Relaxed structures from a DFT study of these cases:
- an O vacancy with added F near the interface of Al2O3 on As-terminated GaAs(001)
- an O vacancy near the interface of Al2O3 on As-terminated GaAs(001)

They can include metastable forms and reference structures, such as a clean host or a free molecule. Learned potentials proposed many of the starting structures, and made any amorphous part.

A periodic cell (Al56As56FGa48H4O77, charge -1), relaxed in HSE06:
242
Lattice="11.3358 0 0 0 11.3358 0 -0.0883 -0.3394 31.3893" pbc="T T T"
As 9.629 3.462 0.028
As 3.631 3.526 0.252
As 1.12 6.517 0.254
As 7.543 7.317 0.295
As 0.871 0.394 0.368
H 0.056 5.464 0.513
As 10.34 10.03 0.554
As 4.859 10.154 0.734
As 6.559 0.581 0.909
Ga 8.587 5.29 1.375
Ga 11.174 2.535 1.61
Ga 5.384 2.687 1.733
Ga 2.718 5.282 1.676
Ga 0.045 8.073 1.792
Ga 5.904 8.179 1.868
Ga 2.756 11.026 1.876
Ga 8.581 10.949 2.068
As 7.078 3.986 2.982
As 4.239 6.753 3.038
As 1.325 3.867 3.14
As 9.842 6.691 3.103
As 1.441 9.493 3.239
As 4.127 1.18 3.264
As 9.943 1.178 3.278
As 7.145 9.552 3.438
Ga 5.656 5.343 4.485
Ga 11.275 5.313 4.547
Ga 8.414 2.592 4.562
Ga 2.873 8.09 4.611
Ga 0.004 10.988 4.621
Ga 5.606 11.058 4.648
Ga 2.717 2.56 4.673
Ga 8.555 8.06 4.706
As 7.049 1.145 6.012
As 4.226 3.975 5.984
As 9.853 3.95 6.016
As 1.393 6.707 5.989
As 7.027 6.705 6.032
As 4.213 9.588 6.026
As 9.935 9.572 6.044
As 1.371 1.079 6.067
Ga 11.265 2.509 7.44
Ga 5.621 2.554 7.424
Ga 2.81 5.347 7.45
Ga 0.019 8.154 7.434
Ga 5.644 8.185 7.436
Ga 8.476 11.022 7.418
Ga 8.454 5.332 7.471
Ga 2.805 11.006 7.473
As 4.228 1.123 8.847
As 1.372 3.923 8.845
As 9.895 6.773 8.84
As 7.058 9.611 8.843
As 9.867 1.097 8.866
As 7.032 3.93 8.877
As 4.214 6.791 8.858
As 1.39 9.576 8.87
Ga 2.799 2.526 10.281
Ga 8.45 2.517 10.295
Ga 11.291 5.347 10.27
Ga 5.639 5.389 10.279
Ga 2.805 8.191 10.31
Ga 8.48 8.188 10.265
Ga 11.284 10.985 10.272
Ga 5.657 11.058 10.272
As 1.374 1.074 11.648
As 7.073 1.103 11.732
As 4.216 3.99 11.676
As 9.824 3.989 11.691
As 1.376 6.747 11.695
As 7.076 6.782 11.703
As 9.85 9.596 11.711
As 4.227 9.651 11.672
Ga 11.233 2.489 12.991
Ga 5.678 2.619 13.081
Ga 11.247 8.125 13.096
Ga 5.682 8.267 13.063
Ga 2.811 11.052 13.123
Ga 2.804 5.37 13.157
Ga 8.435 5.381 13.232
Ga 8.469 11.009 13.205
As 4.242 1.243 14.439
As 1.337 3.83 14.394
As 1.353 9.544 14.432
As 9.921 1.135 14.514
As 4.294 6.878 14.49
As 7.015 9.584 14.621
As 7.02 3.948 14.664
As 9.887 6.783 14.659
Ga 5.627 -0.136 15.892
Ga 2.779 2.559 15.934
Ga 11.217 5.088 15.892
Ga 2.831 8.269 15.9
Ga 0.084 11.034 15.884
Ga 5.497 5.381 16.033
Ga 8.496 2.465 16.068
Ga 8.537 8.284 16.147
As 1.923 6.136 16.945
As 9.533 10.244 17.147
As 3.644 10.316 17.126
As 1.815 0.71 17.328
As 3.673 4.409 17.39
As 6.98 1.101 17.527
As 10.136 3.592 17.462
As 7.099 6.713 17.543
H 5.885 2.197 17.648
H 1.485 6.418 18.355
Al 8.749 5.188 18.626
Al 9.92 9.859 19.435
Al 4.021 10.139 19.531
O 9.843 6.024 19.722
Al 6.533 7.313 19.831
O 10.808 8.357 19.903
O 5.209 0.246 20.121
O 8.29 10.075 20.106
O 2.306 10.397 20.082
O 8.187 4.3 20.176
O 2.048 7.454 20.232
O 2.675 1.96 20.322
O 5.054 6.411 20.346
Al 7.138 0.051 20.388
Al 1.07 9.06 20.377
Al 1.359 0.576 20.468
O 5.431 3.28 20.487
Al 3.827 7.783 20.474
O 11.203 10.694 20.491
O 8.161 1.541 20.6
Al 4.402 1.796 20.606
O 0.195 1.961 20.659
O 0.368 4.579 20.689
F 6.091 8.917 20.653
O 2.837 4.658 20.817
Al 7.201 3.052 20.85
Al 1.545 5.872 20.851
O 7.916 7.479 20.863
Al 1.534 3.244 20.989
Al 9.904 4.694 20.964
Al 9.679 7.355 20.955
Al 4.577 4.84 21.139
Al 9.914 1.597 21.308
Al 7.777 9.106 21.765
O 9.633 3.209 22.088
O 9.551 8.881 22.146
O 9.834 5.99 22.213
O 0.984 9.045 22.154
O 7.195 10.852 22.174
O 1.722 0.594 22.323
O 3.718 7.769 22.295
O 4.386 1.634 22.389
Al 10.843 10.111 22.39
O 10.06 0.396 22.577
O 6.96 2.85 22.647
O 1.334 6.351 22.561
O 4.862 4.901 22.82
O 1.488 3.414 22.933
Al 3.352 0.325 23.025
Al 2.07 7.932 22.951
O 4.127 10.201 23.089
O 6.691 8.441 23.176
Al 4.939 8.727 23.181
Al 5.515 2.311 23.548
Al 8.537 3.003 23.451
Al 1.338 1.778 23.613
Al 1.327 5.037 23.733
Al 7.568 0.12 23.778
Al 9.564 5.874 23.918
O 11.196 10.316 24.192
O 8.601 1.51 24.307
O 6.041 0.794 24.424
O 8.509 4.459 24.388
O 2.739 1.084 24.517
Al 4.634 5.067 24.543
O 8.782 7.325 24.475
Al 10.047 0.386 24.577
O 2.756 5.551 24.633
O 2.07 8.479 24.633
O 8.687 10.37 24.633
O -0.039 1.781 24.653
O 11.114 5.307 24.687
Al 6.749 7.609 24.8
O 4.958 3.296 24.855
O 4.919 8.145 24.872
O 6.32 5.898 25.08
Al 9.134 8.822 25.339
Al 0.785 9.493 25.376
Al 3.519 8.902 25.733
Al 7.526 4.854 25.848
O 4.222 10.5 26.029
Al 5.605 0.234 26.052
Al 2.837 0.482 26.195
O 7.577 8.465 26.257
O 10.748 8.701 26.281
Al -0.003 1.949 26.428
Al 2.752 5.956 26.394
O 1.841 10.349 26.412
O 10.304 0.5 26.546
O 4.181 4.975 26.478
Al 10.839 5.07 26.497
O 9.018 5.566 26.631
Al 4.758 3.327 26.655
O 4.482 1.463 26.811
O 1.727 1.845 26.833
O 6.57 3.756 26.93
O 3.174 7.629 26.939
O 6.993 -0.036 26.965
O 10.64 3.428 27.025
O 1.148 5.562 26.988
Al 7.727 8.372 27.98
Al 11.134 8.66 28.086
Al 10.345 0.289 28.305
O 3.778 3.102 28.403
Al 8.848 5.613 28.404
O 7.446 6.71 28.495
Al 1.764 2.331 28.572
O 9.425 8.574 28.607
Al 6.958 0.087 28.672
Al 4.466 1.361 28.724
Al 6.805 3.536 28.709
O 10.563 5.469 28.703
O 1.053 7.592 28.669
Al 2.966 7.683 28.728
O 0.195 10.303 28.688
O 11.243 1.731 28.759
O 8.458 3.998 28.892
Al 1.06 5.711 28.899
O 5.154 -0.274 29.006
O 6.247 1.89 28.984
O 8.816 -0.017 29.14
O 2.688 0.852 29.067
Al 10.594 3.506 29.069
O 2.926 5.873 29.05
O 1.106 3.864 29.16
O 7.132 9.495 29.23
O 4.848 7.766 29.278
O 5.668 4.836 29.373
O 2.945 9.394 29.372
Al 1.76 10.717 29.544
Al 3.914 4.458 29.59
Al 6.115 6.545 29.721
Al 4.752 9.514 29.734
Al 8.82 9.683 29.952
H 6.846 0.417 30.845

A periodic cell (Al56As56FGa48H4O78, charge -1), relaxed in r2SCAN:
243
Lattice="11.3358 0 0 0 11.3358 0 -0.0883 -0.3394 31.3893" pbc="T T T"
As 9.629 3.455 0.068
As 3.628 3.532 0.278
As 1.15 6.554 0.282
As 7.515 7.268 0.33
As 0.873 0.381 0.368
H 0.079 5.493 0.487
As 10.311 10.011 0.556
As 4.843 10.129 0.751
As 6.551 0.572 0.924
Ga 8.568 5.262 1.409
Ga 11.169 2.496 1.627
Ga 2.704 5.271 1.707
Ga 5.37 2.668 1.754
Ga 0.03 8.067 1.819
Ga 5.892 8.16 1.891
Ga 2.744 11.01 1.888
Ga 8.568 10.933 2.079
As 7.066 3.959 3.017
As 4.231 6.735 3.072
As 9.835 6.673 3.129
As 1.312 3.845 3.163
As 4.116 1.159 3.289
As 9.933 1.152 3.302
As 1.434 9.482 3.264
As 7.14 9.532 3.458
Ga 5.65 5.323 4.508
Ga 8.411 2.567 4.584
Ga 11.269 5.293 4.565
Ga 2.863 8.073 4.631
Ga -0.001 10.971 4.643
Ga 2.711 2.543 4.689
Ga 8.548 8.042 4.723
Ga 5.602 11.036 4.667
As 7.048 1.118 6.035
As 9.851 3.927 6.039
As 4.224 3.95 6.007
As 1.39 6.683 6.011
As 4.212 9.564 6.047
As 1.371 1.058 6.088
As 7.027 6.684 6.055
As 9.935 9.547 6.065
Ga 5.623 2.529 7.438
Ga 0.018 8.129 7.449
Ga 8.479 10.995 7.433
Ga 11.267 2.486 7.456
Ga 2.81 5.323 7.464
Ga 8.453 5.31 7.487
Ga 5.644 8.16 7.454
Ga 2.806 10.982 7.487
As 4.236 1.095 8.863
As 9.873 1.069 8.883
As 1.377 3.895 8.863
As 7.034 3.903 8.893
As 9.897 6.747 8.858
As 4.218 6.76 8.876
As 1.394 9.547 8.885
As 7.066 9.582 8.861
Ga 2.808 2.495 10.29
Ga 8.457 2.49 10.302
Ga 11.294 5.32 10.277
Ga 5.641 5.356 10.293
Ga 2.809 8.159 10.319
Ga 8.487 8.162 10.283
Ga 5.67 11.031 10.281
Ga 11.294 10.959 10.282
As 1.388 1.043 11.663
As 7.085 1.079 11.746
As 4.223 3.952 11.694
As 9.836 3.954 11.698
As 1.38 6.713 11.707
As 7.083 6.747 11.715
As 4.243 9.618 11.674
As 9.865 9.571 11.727
Ga 11.252 2.463 12.997
Ga 5.69 2.585 13.098
Ga 11.259 8.096 13.105
Ga 5.687 8.231 13.066
Ga 2.838 11.018 13.121
Ga 2.797 5.324 13.162
Ga 8.447 5.342 13.231
Ga 8.492 10.995 13.212
As 1.344 3.783 14.428
As 1.391 9.507 14.434
As 9.958 1.114 14.532
As 4.26 1.203 14.463
As 4.296 6.829 14.483
As 7.037 9.553 14.603
As 7.034 3.914 14.679
As 9.9 6.741 14.654
Ga 11.218 5.056 15.909
Ga 2.837 8.198 15.902
Ga 0.132 10.995 15.878
Ga 5.652 11.141 15.888
Ga 2.802 2.514 15.969
Ga 5.492 5.346 16.033
Ga 8.546 2.462 16.076
Ga 8.535 8.235 16.119
As 1.918 6.091 16.981
As 9.609 10.147 17.106
As 3.709 10.21 17.147
As 1.867 0.634 17.371
As 3.692 4.363 17.418
As 7.045 1.043 17.501
As 10.094 3.646 17.521
As 7.028 6.755 17.522
H 5.963 2.135 17.692
H 1.452 6.351 18.392
Al 8.656 5.271 18.62
Al 10.085 9.88 19.379
Al 4.26 10.313 19.505
O 9.693 6.184 19.708
Al 6.385 7.454 19.771
O 5.31 0.36 20.031
O 10.902 8.366 19.958
O 5.064 8.783 20.031
O 8.462 10.229 20.042
Al 7.322 0.25 20.17
O 8.127 4.435 20.19
O 2.208 7.526 20.193
O 2.598 10.356 20.169
O 2.729 2.029 20.281
O 0.105 10.695 20.343
Al 1.486 0.618 20.402
O 8.286 1.739 20.444
O 5.091 6.295 20.372
Al 1.201 9.114 20.385
O 5.45 3.292 20.453
Al 4.441 1.826 20.616
O 0.259 2.016 20.577
O 0.318 4.685 20.644
Al 3.914 7.588 20.683
O 2.805 4.728 20.769
Al 1.521 5.964 20.804
O 7.723 7.888 20.84
Al 7.217 3.135 20.856
Al 1.523 3.318 20.936
Al 9.849 4.812 20.941
Al 9.579 7.497 20.949
Al 4.561 4.765 21.148
Al 9.975 1.723 21.25
Al 7.936 9.454 21.786
O 7.287 -0.182 21.961
O 9.646 3.303 22.08
O 9.635 9.006 22.132
O 9.723 6.105 22.178
O 1.076 9.102 22.16
O 1.756 0.615 22.264
O 10.181 0.467 22.446
O 4.401 1.618 22.377
O 3.729 7.779 22.394
Al 10.983 10.206 22.398
O 1.327 6.421 22.527
O 6.962 2.889 22.618
O 4.748 4.712 22.836
O 1.477 3.446 22.875
Al 3.368 0.3 23.02
F 6.131 7.159 22.979
Al 2.095 7.981 23.029
O 4.152 10.17 23.007
Al 5.103 8.751 23.195
Al 8.535 2.963 23.443
O 6.867 9.308 23.425
Al 5.539 2.296 23.539
Al 1.321 1.789 23.562
Al 1.326 5.073 23.684
Al 7.436 -0.134 23.766
Al 9.506 5.871 23.883
O 8.54 1.425 24.211
O -0.029 10.451 24.171
O 5.986 0.737 24.405
O 8.507 4.429 24.402
O 8.7 7.336 24.4
O 2.704 1.071 24.497
Al 10.022 0.426 24.564
O -0.069 1.86 24.607
Al 4.646 5.023 24.558
O 11.089 5.341 24.622
O 2.736 5.605 24.615
O 8.812 10.379 24.645
Al 6.768 7.559 24.695
O 2.091 8.566 24.697
O 5.012 3.253 24.887
O 5.008 8.194 24.897
O 6.296 5.855 25.159
Al 9.101 8.805 25.345
Al 0.787 9.593 25.415
Al 3.606 8.84 25.728
Al 7.518 4.823 25.877
Al 5.543 0.198 26.034
O 4.121 10.494 26.032
Al 2.778 0.522 26.206
O 10.743 8.714 26.246
O 7.585 8.426 26.256
Al -0.01 2.005 26.385
Al 10.818 5.08 26.426
Al 2.725 5.937 26.391
O 10.288 0.567 26.528
O 4.121 4.914 26.469
O 1.682 10.512 26.534
O 9.022 5.593 26.635
Al 4.758 3.293 26.672
O 4.451 1.442 26.824
O 1.715 1.946 26.812
O 6.933 -0.093 26.948
O 3.192 7.603 26.939
O 10.614 3.462 27.012
O 6.567 3.729 26.968
O 1.102 5.578 26.972
Al 7.706 8.353 27.974
Al 11.117 8.662 28.063
Al 10.33 0.323 28.28
O 3.768 3.086 28.434
Al 8.849 5.622 28.419
O 7.43 6.694 28.52
Al 1.742 2.353 28.57
O 9.413 8.552 28.594
Al 6.934 0.065 28.658
Al 4.441 1.343 28.736
Al 6.81 3.513 28.738
O 1.042 7.597 28.651
Al 2.956 7.671 28.73
O 0.129 10.302 28.715
O 11.225 1.755 28.776
O 10.542 5.482 28.794
O 8.472 3.986 28.893
Al 1.032 5.717 28.894
O 5.129 -0.291 29.021
O 2.651 0.852 29.049
O 6.239 1.865 28.993
O 2.906 5.86 29.04
O 8.798 -0.007 29.108
Al 10.564 3.524 29.093
O 1.088 3.882 29.173
O 7.131 9.486 29.236
O 4.834 7.751 29.297
O 5.66 4.816 29.39
O 2.923 9.387 29.366
Al 1.728 10.71 29.505
Al 3.901 4.451 29.603
Al 6.102 6.526 29.742
Al 4.723 9.502 29.752
Al 8.834 9.696 29.918
H 6.844 0.394 30.86

A periodic cell (Al56As56FGa48H4O78, charge -1), relaxed in r2SCAN:
243
Lattice="11.3358 0 0 0 11.3358 0 -0.0883 -0.3394 31.3893" pbc="T T T"
As 9.617 3.457 0.09
As 3.601 3.55 0.288
As 1.194 6.611 0.308
As 7.514 7.296 0.332
As 0.853 0.395 0.379
H 0.119 5.544 0.456
As 10.3 10.017 0.557
As 4.837 10.147 0.751
As 6.545 0.592 0.923
Ga 8.571 5.281 1.415
Ga 11.163 2.517 1.647
Ga 5.361 2.692 1.75
Ga 2.701 5.295 1.731
Ga 0.035 8.08 1.843
Ga 5.889 8.179 1.897
Ga 2.739 11.026 1.89
Ga 8.563 10.95 2.08
As 7.062 3.976 3.017
As 9.832 6.688 3.138
As 4.237 6.75 3.084
As 1.311 3.86 3.176
As 4.114 1.176 3.287
As 9.93 1.161 3.31
As 1.432 9.504 3.276
As 7.138 9.55 3.462
Ga 5.653 5.337 4.517
Ga 8.407 2.581 4.584
Ga 11.265 5.306 4.574
Ga 2.864 8.089 4.636
Ga 2.711 2.555 4.695
Ga 8.545 8.058 4.727
Ga -0.003 10.986 4.655
Ga 5.6 11.053 4.667
As 7.048 1.131 6.036
As 9.85 3.936 6.041
As 4.226 3.962 6.011
As 1.392 6.696 6.013
As 4.215 9.579 6.049
As 1.373 1.071 6.095
As 7.03 6.696 6.06
As 9.934 9.559 6.07
Ga 5.625 2.54 7.441
Ga 8.479 11.008 7.435
Ga 11.268 2.499 7.459
Ga 2.812 5.335 7.466
Ga 8.457 5.32 7.488
Ga 0.02 8.14 7.452
Ga 5.646 8.173 7.454
Ga 2.809 10.993 7.489
As 4.24 1.103 8.863
As 9.876 1.079 8.883
As 1.38 3.905 8.864
As 7.041 3.913 8.893
As 4.222 6.772 8.876
As 9.902 6.754 8.857
As 1.399 9.556 8.884
As 7.069 9.592 8.861
Ga 2.811 2.503 10.287
Ga 8.461 2.498 10.304
Ga 11.299 5.328 10.278
Ga 5.65 5.368 10.287
Ga 2.815 8.17 10.319
Ga 8.492 8.169 10.278
Ga 5.672 11.037 10.281
Ga 11.299 10.966 10.279
As 1.396 1.046 11.659
As 7.09 1.08 11.742
As 4.235 3.959 11.681
As 9.843 3.961 11.698
As 1.388 6.721 11.703
As 7.088 6.76 11.713
As 4.246 9.626 11.679
As 9.875 9.572 11.719
Ga 11.26 2.464 12.992
Ga 5.693 2.587 13.087
Ga 2.816 5.332 13.146
Ga 11.271 8.104 13.103
Ga 5.694 8.241 13.07
Ga 2.84 11.024 13.127
Ga 8.453 5.354 13.225
Ga 8.5 10.989 13.201
As 1.373 3.786 14.401
As 1.394 9.511 14.447
As 9.963 1.105 14.514
As 4.268 1.209 14.461
As 4.301 6.834 14.482
As 9.911 6.751 14.649
As 7.047 9.559 14.609
As 7.041 3.916 14.656
Ga 5.681 -0.165 15.89
Ga 11.244 5.055 15.866
Ga 2.85 8.205 15.912
Ga 0.121 10.995 15.888
Ga 2.806 2.516 15.966
Ga 8.544 2.453 16.044
Ga 5.501 5.336 16.011
Ga 8.546 8.24 16.127
As 1.927 6.091 16.978
As 3.729 10.23 17.145
As 9.581 10.18 17.124
As 1.866 0.637 17.372
As 10.162 3.593 17.442
As 3.706 4.365 17.413
As 7.053 1.075 17.516
As 7.068 6.688 17.491
H 5.957 2.167 17.665
H 1.433 6.328 18.387
Al 8.742 5.204 18.55
Al 10.078 9.903 19.398
Al 4.296 10.29 19.499
O 9.772 6.147 19.61
Al 6.453 7.4 19.729
O 10.96 8.381 19.883
O 5.117 8.751 19.997
O 5.359 0.323 20.095
O 8.275 4.322 20.09
O 8.455 10.202 20.101
O 2.285 7.512 20.19
O 2.626 10.341 20.162
Al 7.307 0.17 20.338
O 2.769 2.002 20.255
Al 1.513 0.599 20.418
Al 1.242 9.1 20.364
O 0.115 10.686 20.391
O 5.531 3.285 20.461
O 0.418 4.644 20.549
O 5.181 6.277 20.462
O 8.282 1.646 20.593
Al 4.488 1.829 20.591
O 0.287 1.993 20.612
Al 3.986 7.571 20.683
O 7.831 7.794 20.733
O 2.903 4.697 20.786
Al 1.605 5.927 20.763
Al 7.308 3.141 20.882
Al 1.579 3.29 20.924
Al 9.95 4.823 20.891
Al 9.692 7.463 20.851
Al 4.641 4.728 21.177
Al 10.009 1.724 21.314
Al 7.928 9.246 21.846
O 9.692 3.334 22.1
O 10.085 6.181 22.068
O 9.665 8.949 22.106
O 1.111 9.073 22.14
O 7.234 10.918 22.124
O 1.802 0.623 22.278
O 4.412 1.706 22.357
O 3.808 7.749 22.414
Al 10.988 10.157 22.369
O 10.196 0.436 22.485
O 1.445 6.381 22.475
O 7.017 2.871 22.64
F 7.82 5.499 22.669
O 1.501 3.448 22.852
O 4.835 4.525 22.896
Al 3.426 0.391 23.032
Al 2.116 7.938 23.002
O 4.195 10.256 22.962
O 6.727 8.517 23.13
Al 4.997 8.814 23.24
Al 5.453 2.609 23.47
Al 8.565 3.074 23.48
Al 1.356 1.812 23.559
Al 9.276 5.869 23.62
Al 1.275 5.077 23.655
Al 7.517 0.203 23.771
O 8.649 1.511 24.217
O 11.251 10.357 24.169
O 6.004 0.899 24.384
O 8.729 7.348 24.429
Al 10.066 0.406 24.52
O 2.741 1.125 24.503
O 11.034 5.343 24.498
O 8.686 10.383 24.549
O -0.025 1.821 24.601
O 8.628 4.343 24.646
Al 4.595 5.039 24.632
O 2.718 5.582 24.609
O 2.107 8.536 24.659
Al 6.805 7.585 24.765
O 4.979 8.188 24.897
O 4.935 3.292 24.979
O 6.303 5.883 25.098
Al 9.123 8.838 25.314
Al 0.799 9.545 25.398
Al 3.564 8.904 25.765
Al 7.533 4.869 25.939
Al 5.57 0.314 26
O 4.199 10.539 25.958
Al 2.81 0.538 26.195
O 7.582 8.481 26.248
Al 10.728 5.083 26.25
O 10.734 8.749 26.258
Al -0.037 2.021 26.377
Al 2.653 5.976 26.391
O 10.289 0.546 26.497
O 4.092 5 26.512
O 1.802 10.427 26.463
Al 4.713 3.356 26.747
O 9.02 5.684 26.717
O 4.429 1.47 26.849
O 1.688 1.904 26.821
O 6.946 0.007 26.935
O 0.998 5.625 26.922
O 3.144 7.643 26.946
O 10.601 3.5 26.969
O 6.524 3.809 27.013
Al 7.705 8.365 27.973
Al 11.099 8.684 28.069
Al 10.308 0.333 28.261
O 3.755 3.121 28.439
Al 8.856 5.657 28.484
O 7.405 6.719 28.535
Al 6.918 0.096 28.649
Al 1.693 2.349 28.567
O 9.401 8.575 28.603
O 11.177 1.782 28.749
O 1.009 7.61 28.656
Al 2.917 7.687 28.743
O 0.141 10.335 28.68
Al 4.422 1.365 28.75
Al 6.786 3.549 28.772
Al 0.979 5.723 28.845
O 8.454 4.006 28.913
O 5.113 -0.275 29.011
O 6.214 1.895 29.012
O 10.514 5.489 28.964
O 2.855 5.871 29.009
O 8.785 0.007 29.104
O 2.631 0.876 29.074
Al 10.535 3.561 29.123
O 1.071 3.891 29.149
O 7.111 9.509 29.213
O 4.798 7.765 29.309
O 5.625 4.847 29.426
O 2.9 9.408 29.373
Al 1.711 10.732 29.535
Al 3.859 4.482 29.617
Al 6.078 6.555 29.758
Al 4.702 9.521 29.75
Al 8.806 9.714 29.926
H 6.842 0.397 30.858

A periodic cell (Al56As56FGa48H4O78, net moment 1 μB), relaxed in r2SCAN:
243
Lattice="11.3358 0 0 0 11.3358 0 -0.0883 -0.3394 31.3893" pbc="T T T"
As 9.62 3.455 0.083
As 3.626 3.519 0.294
As 1.136 6.533 0.294
As 7.543 7.306 0.316
As 0.865 0.394 0.395
H 0.07 5.477 0.535
As 10.322 10.012 0.569
As 4.857 10.145 0.756
As 6.567 0.583 0.93
Ga 8.587 5.285 1.409
Ga 11.173 2.516 1.64
Ga 2.715 5.275 1.711
Ga 5.387 2.679 1.757
Ga 0.045 8.073 1.824
Ga 5.909 8.179 1.888
Ga 2.761 11.022 1.892
Ga 8.583 10.941 2.087
As 7.082 3.976 3.006
As 4.252 6.742 3.057
As 9.85 6.683 3.129
As 1.327 3.853 3.165
As 4.134 1.169 3.286
As 9.948 1.159 3.304
As 1.453 9.488 3.258
As 7.156 9.54 3.46
Ga 5.666 5.332 4.497
Ga 8.426 2.58 4.571
Ga 11.286 5.303 4.558
Ga 2.886 8.079 4.616
Ga 0.019 10.975 4.635
Ga 2.729 2.551 4.683
Ga 8.566 8.049 4.718
Ga 5.619 11.046 4.657
As 7.068 1.128 6.017
As 9.871 3.934 6.022
As 4.244 3.959 5.995
As 1.413 6.691 5.994
As 7.046 6.689 6.042
As 4.232 9.571 6.029
As 1.391 1.064 6.075
As 9.958 9.551 6.053
Ga 5.645 2.537 7.419
Ga 11.288 2.496 7.432
Ga 2.831 5.333 7.444
Ga 0.044 8.132 7.432
Ga 5.665 8.169 7.428
Ga 8.501 11.005 7.406
Ga 8.478 5.315 7.463
Ga 2.829 10.989 7.464
As 4.26 1.1 8.839
As 1.4 3.902 8.839
As 9.924 6.744 8.837
As 4.241 6.771 8.85
As 7.089 9.59 8.83
As 9.895 1.078 8.852
As 7.065 3.908 8.867
As 1.423 9.554 8.861
Ga 5.674 5.369 10.247
Ga 8.509 8.165 10.238
Ga -0.015 10.972 10.238
Ga 5.695 11.033 10.246
Ga 2.834 2.505 10.257
Ga 8.481 2.49 10.271
Ga -0.016 5.318 10.257
Ga 2.841 8.172 10.292
As 1.42 1.042 11.623
As 4.268 3.961 11.641
As 7.107 1.076 11.715
As 9.864 3.938 11.678
As 1.411 6.725 11.673
As 7.108 6.761 11.677
As 4.281 9.622 11.657
As 9.892 9.576 11.671
Ga 11.298 2.451 12.969
Ga 11.286 8.121 13.048
Ga 5.72 8.228 13.049
Ga 5.716 2.591 13.053
Ga 2.861 5.345 13.093
Ga 2.878 11.036 13.081
Ga 8.459 5.339 13.17
Ga 8.515 10.971 13.151
As 1.416 3.806 14.331
As 4.276 1.229 14.426
As 1.425 9.518 14.388
As 9.943 1.098 14.485
As 4.326 6.842 14.465
As 7.052 3.928 14.623
As 9.917 6.758 14.57
As 7.047 9.591 14.598
Ga 11.289 5.091 15.763
Ga 0.208 11.087 15.782
Ga 5.679 -0.116 15.879
Ga 2.817 2.554 15.922
Ga 2.874 8.23 15.882
Ga 8.571 2.498 16.007
Ga 5.51 5.333 15.999
Ga 8.455 8.137 16.043
As 1.941 6.123 16.931
As 9.961 9.771 17.085
As 3.724 10.266 17.125
As 1.871 0.682 17.339
As 10.278 3.607 17.327
As 3.694 4.387 17.394
As 7.133 1.061 17.463
As 7.101 6.616 17.516
H 6.115 2.177 17.702
H 1.43 6.358 18.332
Al 8.854 5.131 18.528
Al 9.989 9.907 19.476
Al 4.228 10.305 19.497
O 9.746 6.114 19.684
Al 6.352 7.397 19.717
O 8.525 4.043 19.932
O 10.837 8.376 19.939
O 5.043 8.78 19.992
O 5.322 0.3 20.102
O 8.369 10.223 20.074
O 2.174 7.496 20.221
O 2.542 10.316 20.161
O 2.709 1.945 20.285
O 5.004 6.327 20.329
Al 7.234 0.176 20.443
O 5.468 3.194 20.394
Al 1.144 9.076 20.39
O 0.039 10.681 20.416
Al 1.449 0.578 20.499
Al 4.437 1.801 20.612
O 0.406 4.63 20.627
O 8.192 1.636 20.678
O 0.239 1.978 20.673
Al 3.885 7.615 20.665
Al 1.63 5.874 20.828
O 7.723 7.79 20.753
Al 7.248 3.282 20.895
O 2.927 4.662 20.856
Al 9.939 4.733 20.914
Al 9.565 7.416 20.895
Al 1.583 3.268 20.976
Al 4.803 4.747 21.185
Al 9.932 1.7 21.336
F 6.738 4.979 21.387
Al 7.827 9.194 21.918
O 9.572 8.909 22.14
O 9.675 3.298 22.158
O 9.726 6.054 22.15
O 1.021 9.052 22.168
O 7.181 10.869 22.184
O 1.755 0.59 22.336
O 4.372 1.671 22.378
O 3.73 7.725 22.415
Al 10.897 10.125 22.422
O 10.119 0.408 22.528
O 1.334 6.358 22.53
O 6.98 2.803 22.676
O 1.479 3.425 22.921
O 4.748 4.457 22.934
Al 2.045 7.921 23.021
O 4.122 10.218 22.979
Al 3.398 0.372 23.072
O 6.648 8.458 23.177
Al 4.91 8.775 23.277
Al 5.395 2.624 23.469
Al 8.525 3.034 23.482
Al 1.33 1.785 23.611
Al 1.308 5.044 23.717
Al 7.482 0.224 23.808
Al 9.504 5.906 23.872
O 11.179 10.312 24.217
O 8.621 1.526 24.315
O 5.965 0.878 24.415
O 8.471 4.499 24.415
O 2.724 1.108 24.544
O 8.732 7.362 24.463
Al 10.025 0.392 24.577
Al 4.559 5.009 24.646
O 11.075 5.347 24.633
O 2.726 5.584 24.645
O 8.633 10.385 24.588
O -0.048 1.778 24.653
O 2.039 8.482 24.682
Al 6.707 7.622 24.839
O 4.896 8.202 24.947
O 4.93 3.274 25.015
O 6.253 5.901 25.075
Al 9.09 8.855 25.358
Al 0.754 9.502 25.427
Al 3.466 8.959 25.823
Al 7.484 4.877 25.883
Al 5.582 0.318 26.042
O 4.215 10.549 26.004
Al 2.828 0.516 26.23
O 7.543 8.479 26.279
O 10.703 8.722 26.311
Al -0.04 1.965 26.432
Al 10.793 5.086 26.441
Al 2.694 5.992 26.429
O 1.864 10.333 26.441
O 10.282 0.492 26.544
O 4.111 4.998 26.542
O 8.993 5.608 26.656
Al 4.712 3.347 26.773
O 4.436 1.472 26.888
O 1.686 1.851 26.861
O 6.965 0.01 26.97
O 10.598 3.455 26.99
O 6.54 3.813 27.004
O 1.075 5.601 26.991
O 3.135 7.652 26.99
Al 7.684 8.369 28.006
Al 11.09 8.661 28.127
Al 10.303 0.294 28.313
Al 8.828 5.632 28.436
O 3.742 3.12 28.463
O 7.399 6.703 28.511
Al 1.703 2.336 28.603
O 9.38 8.571 28.638
Al 6.922 0.107 28.683
O 1.015 7.601 28.71
O 0.166 10.315 28.699
Al 4.424 1.367 28.784
O 11.174 1.756 28.761
Al 6.798 3.545 28.77
O 10.521 5.485 28.8
Al 2.933 7.684 28.784
O 8.467 3.992 28.914
Al 1.009 5.718 28.929
O 5.123 -0.265 29.037
O 6.22 1.903 29.026
O 2.639 0.863 29.104
Al 10.525 3.53 29.115
O 2.881 5.871 29.078
O 8.778 -0.023 29.154
O 1.053 3.874 29.18
O 4.817 7.756 29.318
O 7.078 9.493 29.252
O 5.643 4.834 29.432
O 2.927 9.402 29.403
Al 3.881 4.472 29.649
Al 1.73 10.715 29.573
Al 6.089 6.543 29.762
Al 4.746 9.514 29.759
Al 8.772 9.683 29.986
H 6.859 0.403 30.864
